First-principles data

Q: What does PBEsol on r²SCAN+rVV10 geometries give for a vacuum-separated Hf0.5Zr0.5O2 (011) slab containing 8 cation planes and constructed from the non-centrosymmetric orthorhombic structure (space group Pca2_1) (polar axis along c, alternating Hf/Zr layers, 3 F⁻ added to the positive face and 3 F substituted for O on the negative face per 1×2 cell (75 Å²)) (remark: not checked against measurements; includes the effect of the field from its faces' net charge; the bare film is only metastable; it may have no barrier to the lower form; only metastable)?
A: The reaction energy per pair of surface charges added to the bare film, consuming HF and releasing H2O (negative = favorable) is -3.037 eV.

Q: What does DFT (r2SCAN) give for amorphous InGaZnO4 (quenching rate = 270 K/ps) with one O atom replaced by Cl (nearest neighbors of the original O atom: Ga (1.87 Å), Zn (2.03 Å), Zn (2.05 Å), In (2.26 Å)) (remark: a learned potential made the glass; not checked against measurements; one site in one model; one of its charges may have a lower form; includes a lasting rearrangement of the glass; in a larger cell the conduction band may take its electrons)?
A: The (+1/-1) level's depth below the conduction band minimum is -0.59 eV.

Task: estimate the HSE06 (relaxed in HSE06) + transition-state theory with r²SCAN prefactors result for a-In-Sn-Zn-O (In:Sn:Zn = 3:1:2) containing an H_i defect (averaged over sites) (remark: a learned potential made the glass; not checked against measurements).
Answer: log10 proton-transfer rate constant (s⁻¹) at 100 °C, O–H···O → O···H–O, lowest-barrier hop, q = +1 5.8, log10 proton-transfer rate constant (s⁻¹) at 250 °C, O–H···O → O···H–O, lowest-barrier hop, q = +1 7.8 and log10 proton-transfer rate constant (s⁻¹) at 400 °C, O–H···O → O···H–O, lowest-barrier hop, q = +1 9.0

Q: What does r²SCAN+rVV10 give for the etch step F2(g) → F (on 1 In and 1 O) + F (on 2 In), with the surface's In-O parted (F2 breaking its F-F bond) on bare bixbyite In2O3(111) slab (A_cell = 1.78 nm²) (remark: charges from the smooth valence density)?
A: The Σq_Bader (gas-derived atoms, products adsorbed) is -1.07 e.

Task: estimate the LDA on rescaled PBEsol geometries result for the open step along [11-2] on the (111) surface of Ni (Fm-3m) (unreconstructed, one layer high, from the vicinal (354) surface with terraces 9.8 Å wide) (remark: such dipoles came out smaller than the few measured ones).
Answer: step dipole moment per repeat unit (positive when it reduces the work function) 0.308 D

Task: estimate the DFT (r2SCAN) result for Au self-diffusion along the Σ5 (001) twist grain boundary in fcc Au (remark: this method missed its lab check; may depend on the cell's width).
Answer: activation energy in the easiest direction minus the bulk value -0.51 eV

Q: What does r²SCAN+rVV10 on rev-vdW-DF2 geometries give for an ordered monolayer of the thiol C11H24OS (R-SH → RS* + ½ H2, R = 11-hydroxyundecyl) on bare Pt(111) substrate (surface density 4.28 molecules per nm², 2 in each cell) (remark: this kind of calculation missed its lab check; such changes were mostly too negative)?
A: The ΔΦ is -2.22 eV.

Q: What does transition-state theory on HSE06-D3(BJ)//r²SCAN+rVV10 give for the etch step (*Ge)GeCl3 + HF(g) + H2O(g) → *GeH + GeCl3F(g) + H2O(g) (HF breaking the last Ge-Ge back bond, with H2O as the proton's relay) on Ge(111) surface with each topmost Ge atom bonded to one H atom (A_cell = 1.25 nm²) (remark: r2SCAN+rVV10 missed its lab check on barriers)?
A: The decadic logarithm of the barrier-crossing rate constant in s⁻¹ from the adsorbed state at 25 °C is -31.8, the decadic logarithm of the barrier-crossing rate constant in s⁻¹ from the adsorbed state at 250 °C is -13.2 and the decadic logarithm of the barrier-crossing rate constant in s⁻¹ from the adsorbed state at 600 °C is -3.2.

Task: estimate the r²SCAN ΔSCF on HSE06 geometries result for a Hf atom (bonded to 7 O at 2.05 to 2.32 Å; bonded to the added O; 3.2 Å into the amorphous HfO2 from the interface) at interstitial O (charge 0; 2.8 Å into the amorphous HfO2 from the interface) in a stack of non-crystalline HfO2 layer over a non-crystalline In3GaZn2O8 underlayer (remark: atoms' shifts narrowly missed their lab check; one small model of the interface; includes a wider rearrangement of the stack; atoms move off their sites; the frozen core made Hf's shifts 21% too large in test molecules).
Answer: Hf 4f CLS vs. mean BE inside defect-free a-HfO2 0.39 eV

Task: estimate the DFT (r2SCAN) result for the V_Si–H complex in MoSi2 (No. 139) (H coordinated by 1 Mo and 4 Si) (remark: rough, from a coarse k-mesh).
Answer: Ω_rel -1.6 Å3

Task: estimate the HISS result for substitutional manganese on the silicon site in 3C-SiC (M_tot = 4 μ_B at q = -1, M_tot = 5 μ_B at q = -2) (remark: such values missed their lab check).
Answer: Franck–Condon relaxation energy in charge state -1 after a vertical transition from charge state -2 0.34 eV, Huang–Rhys factor in charge state -1, starting from the geometry of charge state -2 4.4, effective phonon frequency ħΩ for charge state -1 in the -1/-2 configuration coordinate diagram 70 meV, Franck–Condon relaxation energy in charge state -2 after a vertical transition from charge state -1 0.38 eV, Huang–Rhys factor in charge state -2, starting from the geometry of charge state -1 4.8 and effective phonon frequency ħΩ for charge state -2 in the -1/-2 configuration coordinate diagram 74 meV

Q: What does r²SCAN-D4/SMD//B3LYP-D4 give for the aqueous cleavage of the Si-O bond of Si(OSiH3)2F-OSiH3 (a cluster model of SiO2) by F⁻ (3 further explicit waters, etchant at 1 mol/L, associative path) (remark: this method missed its lab check)?
A: The relative Gibbs energy of the intermediate adduct (25 °C, separated reactants taken as zero) is 1.7 kJ mol⁻¹.